First-principles data

With PET-OMAD-S (machine-learned potential), we obtain for MgCu₂SiS₄ (I-42m) an elastic constant C44 of 39.75 GPa, a Poisson's ratio (Hill average) of 0.340, a longitudinal speed of sound in a polycrystal of 5.839 km/s, a transverse speed of sound in a polycrystal of 2.875 km/s and an elastic Debye temperature of 365.1 K. With LDA, we obtain for wurtzite BeO (P6₃mc) ((10-10) biaxial strain, ε = -2%) (remark: without LO-TO splitting) a highest zone-center phonon frequency of 917 cm-1. Measurements on unstrained BeO (bromellite, P63mc) find a highest zone-centre phonon of 1097 cm⁻¹ (Raman). With r²SCAN, we obtain for TiSiC₂ (P3m1) (external pressure of 6 GPa) a change in volume of -3.062 %. Calculations on ordered In₀.₅Ga₀.₂₅Al₀.₂₅P₀.₇₅As₀.₂₅ (Cm) with r²SCAN yield a mean distance from the As site to its 4 nearest neighbours of 2.524 Å. With HSEsol, we obtain for TiSn₂SSe₅ (P3m1) a calculated smallest direct gap of 0.881 eV. With HSE06, we obtain for KLiS (P-6m2) a calculated smallest direct gap of 3.661 eV. With N12-SX, we obtain for V7Pt (Im-3m) a density of states within about 0.2 eV of the Fermi level of 0.644 states/eV per atom. With r²SCAN, we obtain for CsCl-type YAg a lattice constant a of 3.625 Å, a density of 6.861 g/cm³ and a mean distance to the nearest neighbour of 3.139 Å. In the lab, it shows a = 3.62 Å (CsCl type, 298 K). With SevenNet-l3i5 (machine-learned potential), we obtain for HfMoGe (Pnma) (+0.5% [010] uniaxial strain) a volume of 17.3 Å³/atom. Calculations on Cu₂MgGeTe₄ (I-42m) with PBEsol yield an elastic constant C44 of 25.98 GPa, a Poisson's ratio (Hill average) of 0.332, a longitudinal speed of sound in a polycrystal of 3.765 km/s, a transverse speed of sound in a polycrystal of 1.889 km/s and an elastic Debye temperature of 208.1 K. With PET-OMat-S (machine-learned potential), we obtain for Ti₃GaC (Pm-3m) a volume of 14.4 Å³/atom. Calculations on In₃Ga₃SbAs₅ (Pmm2) with HSE06 yield a formation energy of -0.35 eV/atom.